DFT results

Crystal & Space group & Theory & Remark & Energy of mixing from Bi3SbSe2Te4 and As3SbSe2Te4 in the R3m structure [meV/atom] \\
\hline
BiAs₂SbSe₂Te₄ & #6 & r2SCAN+D3(BJ) & doubtful: the cells may differ in a second way, such as a distortion that only some of them made, so their differences needn't come from the stated change & 20.28 \\